Computed values

When the band of the umbrella of CH3 bonded to N (3 modes per cell) at the reacting site after the step Si-H* + Hf(NEtMe)4 → Si-Hf(NEtMe)3* + HNEtMe on H:Si0.5Ge0.5(100)-2×1 with both atoms of every dimer singly H-terminated (lateral cell size 1.2 nm²) is calculated with r2SCAN+rVV10 (remark: one random arrangement of the alloy; the product may have lower forms), the harmonic frequency ω of the band's lowest-frequency mode is 1433 cm^-1 and the maximum harmonic wavenumber among the band's modes is 1442 cm^-1.